compound  symmetry  case  functional  r2SCAN-BTE phonon thermal conductivity at 300 K, maximised over all directions [W/mK]  average lattice thermal conductivity κL at 300 K without isotope scattering (Boltzmann transport equation, r2SCAN) [W/mK]  proportion of heat-carrying phonon scattering due to four-phonon interactions in an r2SCAN BTE calculation at 300 K [%]  r2SCAN BTE mean free path Λ50 at 50% thermal conductivity accumulation at 300 K [nm]  phononic thermal conductivity κph parallel to the crystallographic a axis at 300 K from the BTE at the r2SCAN level [W/mK]  r2SCAN lattice thermal conductivity κL in the b direction at 300 K from the phonon Boltzmann equation [W/mK]  measured
Cs2Ag2Cu2TaVTe8  P2_1  temperature: 300  r²SCAN+rVV10  0.56  0.36  14.5  15.1  0.25  0.56  -
orthorhombic BaSi2  Pnma  temperature: 300  DFT (r2SCAN)  1.59  1.45  4.9  34.2  1.31  1.59  thermal conductivity = 1.55 W/(m K) (293 K, approximate)